Crystal; Symmetry; System; Functional; Computed band gap [eV]; experimental value
Pd2Ge2TeSe; P21, No. 4; -; r²SCAN; 0.00; -
Pb2Ti3O8; C2/m, No. 12; -; PBEsol0; 3.56; -
CdPtSn; F-43m, No. 216; -; GGA-PBEsol; 0.00; -
LiHg2AlSe4; I-4; -; vdW-DF3-opt2; 0.85; -
Ag2Cu2Al; Imm2; -1% uniaxial strain along [100]; LDA; 0.00; -
CsScSe2; Immm; at 8 GPa; LDA; 1.05; -
FrCrS2; R-3m, No. 166; spins tetrahedral; HSE; 2.21; -
Y2CoCrO6; R-3, No. 148; -; HSEsol; 3.13; -
Na2SiS3; C2/m, No. 12; -; HSE12s; 3.42; -
Sc4RuFe; I422, No. 97; at 4 GPa; r²SCAN; 0.00; -
Y5ScZn6; Immm; -; HSE; 0.00; -
C6H10S6; C2, No. 5; at 6 GPa; TASK; 1.76; -
Ta2Se3; P21/m, No. 11; -1.5% biaxial strain in the (001) plane; HISS; 0.00; -
SrMg5P4; P-3m1, No. 164; +2.25% shear strain between [11-20] and [0001]; HSE03; 1.69; -
MgHg2ZnTe4; Pmm2, No. 25; -; B3LYP; 1.40; -
β-BeO; -; +1% biaxial strain in the (001) plane; GW (G₀W₀@PBEsol); 9.78; unstrained BeO (P63mc): band gap 10.5 eV (300 K, average over anisotropy)
TiMoHfO9; P4mm, No. 99; on the lattice of TiMoIrO9; HISS; 0.00; -
Lu6PdIn2; P-62m, No. 189; -; HSE; 0.00; -
cubic perovskite LaInO3; -; -; RS-DDH; 3.47; -
Mg3Y2O6; R3m, No. 160; -; evGW0@r2SCAN; 4.14; -
ZrPdSi; Pnma, No. 62; +3% biaxial strain in the (001) plane; HISS; 0.00; -
Li6Ba4TaNbN8; C2, No. 5; -; GGA-PBEsol; 2.46; -
ZnGeO3 ilmenite; -; -; AK13; 3.52; -
C6H8N2S2; P21/c, No. 14; at 4.5 GPa; rev-vdW-DF2; 1.26; -